{"formula": "K3NpO9Pu2", "sg": "Cm", "xc": "r²SCAN+U", "theoretical E_gap [eV]": 1.4}
{"formula": "CuHf2Zn", "sg": "Amm2", "xc": "r2SCAN", "reflectance (λ = 450 nm) [%]": 42, "reflectance (λ = 550 nm) [%]": 47, "reflectance (λ = 633 nm) [%]": 54, "reflectance (λ = 650 nm) [%]": 54}
{"formula": "Y8PdCu2", "sg": "C2/m", "xc": "r2SCAN", "electron occupation of the 4d subshell per yttrium atom": 2.1, "band center ε_4d − EF of occupied Y states [eV]": -1.33, "electron occupation of the 4d subshell per palladium atom": 9.2, "band center ε_4d − EF of occupied Pd states [eV]": -3.47, "electron occupation of the 3d subshell per copper atom": 9.6, "band center ε_3d − EF of occupied Cu states [eV]": -3.25}
{"formula": "Ni3Rh3Se8", "sg": "R-3m", "xc": "r2SCAN", "orbital-resolved DOS at EF for Ni 3d (eV⁻¹ per Ni atom)": 0.75, "orbital-resolved DOS at EF for Rh 4d (eV⁻¹ per Rh atom)": 0.42, "orbital-resolved DOS at EF for Se 4p (eV⁻¹ per Se atom)": 0.46}